DFT results

Al1 N1 Ta1 Ti1 (P-6m2, No. 187)
functional: HSE06
calculated energy band gap: 0.00 eV

Cd3Hg2S2Te3 (R3m), (11-20) surface, 4.4 Å film
functional: r²SCAN
ionization potential (IP): 5.60 eV

Pt2 Sc1 Zn1 (I-4m2, No. 119)
functional: PBEsol
θD from the mean sound velocity: 272.7 K

CaY2Au2CuIn3 (Amm2), (110) surface, 7.1 Å film
functional: r2SCAN+SOC
remark: doubtful: it includes the strain energy of another functional's geometry
surface energy σ: 1.17 J/m^2

Au2 Cu5 Pd4 (C2/m, No. 12)
functional: PET-OMat-S (machine-learned potential)
enthalpy of formation: -0.11 eV per atom

La2 O2 Sb1(101) (I4/mmm, No. 139), 3.8 Å thick film
functional: PBEsol
remark: doubtful: the cells may differ in a second way, such as a distortion that only some of them made, so their differences needn't come from the stated change
DOS near EF (about ±0.2 eV): 0.450 states/eV per atom

As2 Bi1 Se1 Y4 (P2/m, No. 10), neutral Se-on-As antisite (site 2 of 2), 32-site supercell
functional: HSE06
DOS near EF (about ±0.4 eV): 0.261 states/eV per atom

Ba2 Cd1 O2 S2 Zn1(11-20) (P3m1, No. 156), 6.1 Å thick film
functional: PBEsol+D3(BJ)
remark: doubtful: it includes the strain energy of another functional's geometry
surface energy σ: 0.90 J/m^2

Ge1 Si5 W3, (110) film, approx. thickness 9 Å, Sn instead of the outermost Ge
functional: r²SCAN
WF: 4.27 eV

Al2 Ca1 Pd1 Pt1 (P4/nmm, No. 129)
functional: HSE06
DOS near EF (about ±0.4 eV): 0.381 states/eV per atom

Ta5Ru6Ni (Immm), (001) surface, 19.1 Å film
functional: HSE06
WF: 4.81 eV

Cu1 Pt7 (Fm-3m, No. 225), Ag at the Cu position, sublattice concentration 1/4
functional: AM05
DOS near EF (about ±0.4 eV): 1.179 states/eV per atom

Ba1 Ir1 P1 (P213, No. 198), neutral interstitial Xe, 48-site supercell
functional: r²SCAN
largest host-atom relaxation distance: 1.586 Å

LaPtRhGe2, (100) film, about 8 Å thick (on the ordered crystal's own axes), with Ru for the outermost Pt
functional: HSE06
DOS near EF (about ±0.2 eV): 0.304 states/eV per atom

Hg1 In4 P4 S1 (R3m, No. 160), Ga at the In position (site 2 of 4), sublattice concentration 1/16
functional: PBEsol
substitution energy: -0.26 eV

Ti2Te (I4/mmm), Pb substituting for Ti, 1 in 18
functional: HSE06
substitution energy: 2.39 eV